| Compound | Symmetry | Case | Method | Result |
|---|---|---|---|---|
| tetragonal ordered Hf0.75Zr0.25O2 | P-4m2, No. 115 | +1.6% (110) biaxial strain | DFT-PBE | electron effective mass 1.03 m_e |
| Sr2MnSeO6 | C2/m | - | PBE+U | largest spin moment on one atom 4.500 μB |
| trigonal ScIn2Ga3N6 | P31m, No. 157 | - | DFT-PBE | calculated smallest direct gap 1.537 eV |
| orthorhombic MnCo2Pt | Pmm2, No. 25 | - | DFT-PBE | magnetic moment 1.67 μB/atom |